We ran DFT (PBEsol) on MnCoPd2Cu8 [I4mm] and found that its formation energy is 0.02 eV/atom.

We ran r2SCAN+D3(BJ)-ATM+SOC on C5H5FIN [P2_1/m] and found that its volume is 13.7 Å³/atom.

We ran MS-PBEl on HfCr3Al2C2 [P3m1] and found that its volume is 12.3 Å³/atom.

When CoPdFe6Pt2Ni6 [Cm] is calculated with DFT (PBEsol), the formation energy is -0.03 eV/atom.

We ran r2SCAN meta-GGA on CsCrS2 [Immm] (ferromagnetic (001) planes stacked antiferromagnetically) and found that its density of states within about 0.4 eV of the Fermi level is 0.419 states/eV per atom, its largest spin moment on one atom is 3.014 μB and its energy relative to the ferromagnetic start is 2.17 meV per Cr atom.

We ran r2SCAN meta-GGA on Fe2InSi [P4/mmm] (spin-polarized, FM) (remark: doubtful: it relaxed to a cell whose proportions differ from the given one's by over 8%) and found that its density of states within about 0.4 eV of the Fermi level is 0.583 states/eV per atom, its spin polarisation near the Fermi level is -55.38 % and its largest spin moment on one atom is 2.045 μB.

When HfAlGa2 [P4/mmm] is calculated with DFT (PBEsol), the volume is 16.7 Å³/atom.

We ran HSE06 hybrid DFT on ZrNbC [P-3m1] and found that its calculated band gap is 0.00 eV.